DFT results

WC run on Ag2 Cl6 K1 P1 (space group R3), under biaxial strain of +3% in the (0001) plane, other dimensions fixed finished: CBM effective mass = 1.17 m₀
GLLB-SC run on Mo1 O8 Ta2 (space group Cmm2), at 10 GPa (remark: doubtful) finished: CBM effective mass = 0.71 m₀
HSE06+D3 run on hexachlorobenzene (C6Cl6) (remark: doubtful) finished: CBM effective mass = 2.78 m₀
r2SCAN run on Ag4 Ba1 Se3 (space group Cmcm) finished: CBM effective mass = 0.17 m₀
LDA run on C2HCl5 (space group Pnma), at 2 GPa (remark: doubtful) finished: CBM effective mass = 2.46 m₀
HSE06+D3 run on Ag1 C1 N1 (space group R3m), under biaxial strain of -1% in the (11-20) plane finished: CBM effective mass = 0.63 m₀
HSE06+D3 run on C4H11NO2Te (space group Pmn21) finished: CBM effective mass = 0.97 m₀
rSCAN run on Al1 N1 (space group Fm-3m), uniaxial strain ε = -1% along [110] finished: CBM effective mass = 0.40 m₀
vdW-DF3-opt2 run on half-Heusler HfPtPb (space group F-43m) (remark: doubtful) finished: CBM effective mass = 0.15 m₀
r2SCAN+D3(BJ) run on 1T-HfSe2 (space group P-3m1), [1-100] axis strained by +4.5%, remaining dimensions unchanged finished: CBM effective mass = 0.51 m₀
r2SCAN run on Cd3 Pb1 Se1 Te3 (space group R3m) finished: CBM effective mass = 0.16 m₀
PBEsol run on HfSi2O6 (space group C222), at 20 GPa finished: CBM effective mass = 0.69 m₀